Simulation summary

[r2SCAN+rVV10] bare Cu(111), reaction AlEt3 → AlEt2* + Et* (AlEt3 = triethylaluminium), 0.88 nm² cell (remark: crowded by its periodic images): dTS(Al–C) of the bond cleaved in the reaction = 2.83 angstrom, lower bound on ν_imag of the transition state = 85 cm⁻¹